DFT results

HSE06 hybrid DFT run on Ru3CrLa2P4 in P-4m2 (remark: doubtful) finished: density of electronic states g(E) within roughly 0.2 eV on either side of the Fermi level = 0.346 states/eV per atom, spin polarization around the Fermi energy = 2.69 %, maximum spin magnetic moment on a single atom = 3.493 μB
mBEEF run on GaAu4Ca2Ge3 in P-4m2, under an applied pressure of 8 GPa (remark: doubtful: the average over energy may be far from the value at the Fermi level itself, and can even change the other way) finished: density of electronic states g(E) within roughly 0.2 eV on either side of the Fermi level = 0.359 states/eV per atom